Calculated properties

Calculations on the aqueous oxidation of the In-As bond of In(OH)2(H2O)-AsH2 (a cluster model of InAs) by H2O2 with H3O⁺ (3 further explicit waters, etchant at 1 mol/L, its parts already together, multistep oxidation) with ωB97M-V/SMD//B3LYP-D4 (remark: this method missed its lab check; includes the metal's uptake of water; the metal may hold too few waters) yield an Eel(TS2, In–O forming) − Eel(separated reactants) of -379.3 kJ mol⁻¹ and an electronic energy of the second intermediate relative to the separated reactants (with the bond whole and a new group other than water on the metal after the oxidant has split) of -401.3 kJ/mol. Calculations on Si–Si bond breaking by F⁻ attack on SiH2(SiH3)-SiH3 in water (cluster model for Si) (2 added explicit waters, c(etchant) = 1 mol/L, along the associative path) with ωB97M-V/SMD//B3LYP-D4 (remark: this method missed its lab check; no saddle was found, so a constrained structure stands in for it) yield a second-transition-state electronic energy ΔE measured from the isolated reactants (Si–Si bond scission) of 36.5 kJ mol⁻¹.